Calculated properties

PET-OMat-S (machine-learned potential) run on Y2Co3NiSi4 (C222) finished: compression modulus = 140 GPa
DFT (r2SCAN) run on Rb2PbHfSe4 (P-1), P-1 order finished: conduction-band effective mass = 1.30 m₀
PBEsol+DMFT run on RuOCl2 (Immm), at 4 GPa finished: largest long-lived d-shell local moment in the paramagnetic state = 0.058 Bohr magnetons, maximum instantaneous local moment of a d shell = 1.506 Bohr magnetons, quasiparticle mass enhancement 1/Z = 1.175
hybrid DFT (HSE06) run on MgCdHg2Se4 (Fmm2) finished: theoretical electronic band gap = 1.12 eV